{"formula": "HgCdTeSe", "sg": "R3m", "case": "Cd vacancy, in the growth that favours it most", "xc": "r2SCAN+rVV10 with HSE06 band edges", "ΔHf (EF = E_VBM + Eg/2) [eV]": 1.05}
{"formula": "ordered Hf0.25Zr0.75O2", "sg": "I-42m", "case": "O_i defect, in the growth that favours it most", "xc": "r2SCAN with HSE06 band edges", "remark": "further charges may be stable", "ΔHf (EF = E_VBM + Eg/2) [eV]": 1.66}
{"formula": "wurtzite-stannite Cu2CdSnS4", "case": "Mg_Cu defect, in the growth that favours it most", "xc": "r2SCAN with HSE06 band edges", "ΔHf (EF = E_VBM + Eg/2) [eV]": 0.36}
{"formula": "SrC2O2N2", "sg": "R3c", "case": "V_N defect, site 18b at 0.04 0.13 0.38, in equilibrium with the phases into which the crystal would decompose", "xc": "r2SCAN with HSE06 band edges", "ΔHf (EF = E_VBM + Eg/2) [eV]": 1.77}